HfTiZr2Se2Te6 (P1)
functional: r2SCAN+D3(BJ)
density ρ: 6.417 g/cc
nearest-neighbor distance averaged over all atoms: 2.724 Å
a-axis length: 7.656 Å
b-axis length: 7.683 Å
lattice parameter c: 7.756 Å
mean interatomic distance between hafnium and its 6 nearest neighbouring atoms: 2.830 Å

Ta2W2Se7Te (Pm)
functional: r2SCAN+D3(BJ)
a-axis length: 5.902 Å
b-axis length: 3.405 Å
lattice parameter c: 13.08 Å
lattice parameter β (conventional cell): 90.10 °

Co9Ag7 (P3m1)
functional: PET-OMat-S (machine-learned potential)
elastic stiffness constant C44: 27.96 GPa
VRH Poisson's ratio: 0.357

In2NAs (P1), neutral interstitial As (As(i)), 24-atom supercell, referenced to the pure elements
functional: GGA-PBEsol
remark: doubtful
defect formation energy: 1.9 eV

FeNi5Ga2 (I4/mmm)
functional: GGA-PBEsol
S-wave velocity of the polycrystalline material: 2.982 km/s
Debye temperature derived from elastic moduli: 444.2 K

orthorhombic perovskite ZnGeO3(100), 7.6 Å thick
functional: HSE
nearest-neighbor distance averaged over all atoms: 1.856 Å
film thickness measured between the outermost atomic centers: 7.130 Å
shortest nearest-neighbor distance: 1.763 Å

Ti4C3O(11-20) (R-3m), 7.6 Å thick
functional: LDA
work function: 3.8 eV

WPd4(001) (I4/m), 7.6 Å thick
functional: r2SCAN+SOC
remark: doubtful: it includes the strain energy of another functional's geometry
γ_surf: 2.3 J/m2

TiFePt2, (100) film, about 8 Å thick ({110} on the underlying tetragonal axes), with Ru for the outermost Fe
functional: r²SCAN
remark: doubtful
net magnetization: 0.4 μB/atom

ScIn3Al3N7 (Cm)
functional: MACE-MPA-0 (machine-learned potential)
volume per atom: 13 Å3/atom

orthorhombic BaSi2, Si-site Mn (MnSi) (site 2 of 3), 1 out of 16
functional: r²SCAN
computed highest occupied to lowest unoccupied eigenvalue gap: 0.162 eV

BaPdAg2In4 (R-3m)
functional: r²SCAN
E_form: -0.4 eV atom⁻¹

Ta2P (I4/mcm)
functional: GGA-PBEsol
density of states within about 0.4 eV of the Fermi energy: 0.620 states/eV per atom

Zr3Pd2Al (P4/mmm), Zr-site Hf (HfZr) (next to 4 Al, 4 Pd and 4 Zr), 1 out of 12
functional: rev-vdW-DF2
remark: doubtful: it includes the strain energy of another functional's geometry
substitutional energy: 0.1 eV

ScCoH3 (Cmcm)
functional: LDA
remark: doubtful: it includes the strain energy of another functional's geometry
E_form: -0.7 eV atom⁻¹

Ge3Sb2SeTe5 (Cm), neutral Ge-on-Te antisite (site 1 of 5), 33-atom cell
functional: HSE
density of states within about 0.4 eV of the Fermi energy: 0.298 states/eV per atom

SnCoGe (F-43m)
functional: r2SCAN+SOC
density of states within about 0.4 eV of the Fermi energy: 0.561 states/eV per atom

Cr2NbMoN4 (P3m1), C substituting for N (next to 3 Cr and 3 Nb), 1 in 16
functional: BEEF-vdW
substitutional energy: 0.9 eV

MoVS2Se2 (P-6m2)
functional: HSE
density of states within about 0.4 eV of the Fermi energy: 0.153 states/eV per atom
degree of spin polarisation around E_F: 24.97 %
highest spin moment of any atom: 1.163 Bohr magnetons

CsCl-type PdIn, Pd-site Si (SiPd), 1 out of 16
functional: AM05
remark: doubtful: it includes the strain energy of another functional's geometry
substitutional energy: 2.3 eV

Sn2Si6C7Ge (R3m), neutral missing C atom (VC) (site 6 of 7), 48-atom supercell, referenced to the pure elements
functional: PET-MAD-S 1.6 (machine-learned potential)
defect formation energy: 4.4 eV

SrNiAgGe(100) (P4/nmm), 5.9 Å thick
functional: r²SCAN
work function: 2.8 eV

Sc2RhPd (P4/mmm)
functional: GGA-PBEsol
remark: without LO-TO splitting
highest optical phonon frequency at Γ: 282 cm^-1

Ba3RuCu2O9 (P-3m1), neutral missing O atom (VO) (next to 2 Cu), 30-atom supercell
functional: r²SCAN
density of states within about 0.4 eV of the Fermi energy: 0.414 states/eV per atom
degree of spin polarisation around E_F: 53.59 %
net spin magnetisation per cell: 3.827 Bohr magnetons
highest spin moment of any atom: 1.121 Bohr magnetons